{"compound": "ordered Ge₀.₅Si₀.₅O₂", "space_group": "P2₁/c", "system": "+2.4% biaxial strain in the (010) plane", "method": "PBE", "longest distance from Si to its first shell of neighbours [Å]": 1.874, "strain normal to the (010) plane [%]": -2.228}
{"compound": "GeSi2O6", "space_group": "C222", "system": "at 3 GPa", "method": "PBEsol", "longest distance from Si to its first shell of neighbours [Å]": 1.613, "change in volume [%]": -2.481}
{"compound": "PtPd₃Si₄ (platinum palladium silicide)", "space_group": "Pm", "system": "+3.6% biaxial strain in the (010) plane", "method": "r2SCAN", "longest distance from Si to its first shell of neighbours [Å]": 2.803, "strain normal to the (010) plane [%]": -5.014}
{"compound": "GeSi2N4", "space_group": "Cc", "system": "-0.5% uniaxial strain along [010]", "method": "PBE", "longest distance from Si to its first shell of neighbours [Å]": 1.785, "mean transverse strain [%]": 0.127}
{"compound": "ordered Zr₀.₂₅Ti₀.₇₅Si", "space_group": "Pm", "system": "-2% biaxial strain in the (001) plane", "method": "PBE", "longest distance from Si to its first shell of neighbours [Å]": 2.877, "strain normal to the (001) plane [%]": 1.838}
{"compound": "NiSi (nickel silicide)", "space_group": "Pmmn", "system": "+1.2% biaxial strain in the (100) plane", "method": "PBEsol", "longest distance from Si to its first shell of neighbours [Å]": 2.372, "strain normal to the (100) plane [%]": -1.962}
{"compound": "C49 Si₂Ti", "space_group": "Cmcm", "method": "PBEsol", "longest distance from Si to its first shell of neighbours [Å]": 3.100}
{"compound": "Pt3CoGeSi3", "space_group": "Pm", "system": "-1% biaxial strain in the (001) plane", "method": "r2SCAN", "longest distance from Si to its first shell of neighbours [Å]": 2.729, "strain normal to the (001) plane [%]": 0.966}
{"compound": "Ge₃N₄O₂Si", "space_group": "P1", "system": "+1.6% uniaxial strain along [010]", "method": "PBE", "longest distance from Si to its first shell of neighbours [Å]": 1.753, "mean transverse strain [%]": -0.390}
{"compound": "CGe₇Si₈", "space_group": "Amm2", "method": "r2SCAN", "longest distance from Si to its first shell of neighbours [Å]": 2.418}
{"compound": "Ge₂O₈SiSn", "space_group": "Pm", "system": "-3% uniaxial strain along [010]", "method": "PBEsol", "longest distance from Si to its first shell of neighbours [Å]": 1.829, "mean transverse strain [%]": 1.027}
{"compound": "GeSi₁₀Sn", "space_group": "Cm", "system": "-1.2% biaxial strain in the (001) plane", "method": "PBEsol", "longest distance from Si to its first shell of neighbours [Å]": 2.533, "strain normal to the (001) plane [%]": 0.657}